Q: What does PBEsol give for Pd<sub>4</sub>CoIr<sub>7</sub> [#5]?
A: The density is 18.19 g/cm³, the mean distance to the nearest neighbour is 2.649 Å, the lattice constant a is 8.977 Å, the lattice constant b is 8.106 Å, the lattice constant c is 4.668 Å and the β of the conventional cell is 100.4 °.

Task: estimate the HSE06 result for Ga<sub>2</sub>Te<sub>3</sub> [#169].
Answer: density 5.381 g/cm³, mean distance to the nearest neighbour 2.601 Å, lattice constant a 7.344 Å, lattice constant c 20.70 Å and mean distance from the Te site to its first shell of neighbours 2.646 Å
Experiment gives Ga2Te3 (sphalerite, F-43m) a density of 5.75 g/cm³.

Task: estimate the r2SCAN result for NbW<sub>2</sub>Al<sub>6</sub> [#21].
Answer: density 7.338 g/cm³, mean distance to the nearest neighbour 2.642 Å, lattice constant a 4.887 Å, lattice constant b 8.459 Å, lattice constant c 6.815 Å and mean distance from the Nb site to its 10 nearest neighbours 2.779 Å

Task: estimate the r2SCAN+rVV10 result for NbSnS<sub>3</sub>Se [#156].
Answer: density 4.886 g/cm³, mean distance to the nearest neighbour 2.543 Å, lattice constant a 3.557 Å, lattice constant c 12.00 Å and mean distance from the Sn site to its 6 nearest neighbours 2.545 Å

Task: estimate the r2SCAN result for HfVAg [P4/nmm].
Answer: density 10.80 g/cm³, mean distance to the nearest neighbour 2.766 Å, lattice constant a 3.266 Å and mean distance from the V site to its 14 nearest neighbours 2.955 Å

Q: What does r2SCAN give for CrReO6 [P4/mmm]?
A: The density is 5.522 g/cm³, the mean distance to the nearest neighbour is 1.842 Å, the lattice constant a is 3.694 Å, the lattice constant c is 7.367 Å and the mean distance from the Re site to its 6 nearest neighbours is 1.842 Å.

Q: What does r2SCAN give for Pt<sub>5</sub>Li [#123]?
A: The density is 18.47 g/cm³, the mean distance to the nearest neighbour is 2.711 Å, the lattice constant a is 2.752 Å, the lattice constant c is 11.66 Å and the mean distance from the Li site to its 12 nearest neighbours is 2.697 Å.

Task: estimate the r2SCAN+D3(BJ) result for SnTe<sub>2</sub> [#14].
Answer: density 5.585 g/cm³, mean distance to the nearest neighbour 2.777 Å, lattice constant a 7.306 Å, lattice constant b 8.733 Å, lattice constant c 7.315 Å and β of the conventional cell 107.7 °

Task: estimate the r2SCAN+D3(BJ) result for Nb<sub>3</sub>VSe<sub>10</sub> [#6].
Answer: density 5.190 g/cm³, mean distance to the nearest neighbour 2.371 Å, lattice constant a 8.136 Å, lattice constant b 4.909 Å, lattice constant c 8.970 Å and β of the conventional cell 91.42 °

Task: estimate the r2SCAN result for Al<sub>7</sub>N<sub>3</sub>As<sub>3</sub>Sb [#44].
Answer: density 4.011 g/cm³, mean distance to the nearest neighbour 2.178 Å, lattice constant a 3.641 Å, lattice constant b 3.664 Å, lattice constant c 35.84 Å and mean distance from the Al site to its first shell of neighbours 2.156 Å

Q: What does HSE06 give for Li3BiO4 [I-43m]?
A: The density is 6.006 g/cm³, the mean distance to the nearest neighbour is 2.002 Å, the lattice constant a is 8.662 Å and the mean distance from the Bi site to its 3 nearest neighbours is 2.002 Å.

Q: What does r2SCAN give for RuCu<sub>2</sub>Al<sub>4</sub> [#65]?
A: The density is 5.579 g/cm³, the mean distance to the nearest neighbour is 2.526 Å, the lattice constant a is 6.051 Å, the lattice constant b is 8.107 Å, the lattice constant c is 4.078 Å and the mean distance from the Ru site to its 12 nearest neighbours is 2.649 Å.

Task: estimate the r2SCAN result for AgHfNbC [#10].
Answer: density 10.21 g/cm³, mean distance to the nearest neighbour 2.387 Å, lattice constant a 5.522 Å, lattice constant b 3.214 Å, lattice constant c 7.406 Å and β of the conventional cell 104.4 °

Q: What does HSE06 give for SrHfPb2O6 [F-43m]?
A: The density is 8.970 g/cm³, the mean distance to the nearest neighbour is 2.229 Å, the lattice constant a is 8.315 Å and the mean distance from the Sr site to its 12 nearest neighbours is 2.940 Å.

Task: estimate the r2SCAN result for half-Heusler YNiBi [#216] (-2% equibiaxial strain in (001)).
Answer: density 9.098 g/cm³, mean distance to the nearest neighbour 2.765 Å, shortest distance from Bi to its first shell of neighbours 2.765 Å, longest distance from Bi to its first shell of neighbours 2.765 Å and strain normal to the (001) plane 0.986 %

Q: What does r2SCAN give for Hf<sub>3</sub>SnO<sub>8</sub> [#115]?
A: The density is 9.756 g/cm³, the mean distance to the nearest neighbour is 2.040 Å, the lattice constant a is 3.561 Å, the lattice constant c is 10.50 Å and the mean distance from the Sn site to its 4 nearest neighbours is 2.046 Å.